Simulation summary

amorphous mixed oxide of indium, gallium and zinc in the atomic proportions 1:2:1, O atom (bonded to 1 In, 1 Ga and 1 Zn; 2.72 Å from the defect) at an O vacancy holding two H (charge +2; as one H on metal and a hydroxyl; the missing O was bonded to 1 In, 2 Ga and 1 Zn; nearest metals Zn at 1.8 Å, In at 2.0 Å, Ga at 2.4 Å, Ga at 2.8 Å and Ga at 3.2 Å) / r2SCAN meta-GGA (remark: not checked against measurements; a learned potential made the glass; includes a lasting rearrangement of the glass; without the cell's charged background, about 0.2 eV higher per unit of positive charge; with the core hole its sign may differ) / initial-state ΔBE(O 1s) vs. the O mean in the defect-free film: -0.14 eV / defect-induced initial-state shift in the O 1s binding energy of the same atom: 0.15 eV
LiNbO3 [R3c], LiNbO3-type structure, in shear on (01-12) along [0-111], other stresses relaxed / RPBE (remark: not checked against measurements) / engineering shear strain γm corresponding to the stress maximum: 10.5 %
amorphous In-Ga-Zn oxide (In:Ga:Zn = 1:1:4), Zn atom (bonded to 3 O and 1 H; to 4 O without the defect; 1.73 Å from the defect) at an O vacancy holding one H (charge +1; as H on metal; the missing O was bonded to 1 Ga and 2 Zn; nearest metals Ga at 1.7 Å, Zn at 1.9 Å, Zn at 2.9 Å, Ga at 3.4 Å and Zn at 3.4 Å) / LAK on r2SCAN geometries (remark: such values missed their lab check; a learned potential made the glass) / zinc-67 quadrupolar coupling C_Q: -15.1 MHz
a-InGaZnO₄, O vacancy holding two H (charge +1; as one H on metal and a hydroxyl; the missing O was bonded to 1 In and 2 Ga; nearest metals Ga at 2.0 Å, Ga at 2.2 Å, In at 2.3 Å, Zn at 2.9 Å and Zn at 3.0 Å) / HSE06 on r2SCAN geometries (remark: not checked against measurements; a learned potential made the glass; it may ionize in a larger cell; this form is never the stable one in HSE06) / In, Ga and H hyperfine-induced ESR width (SD of the full spectrum about its centre): 687.9 mT / rms width of the whole ESR spectrum from In, Ga and H hyperfine coupling with the dominant nucleus omitted: 41.3 mT / spin-density participation ratio normalised to a cell of about 170 atoms: 0.030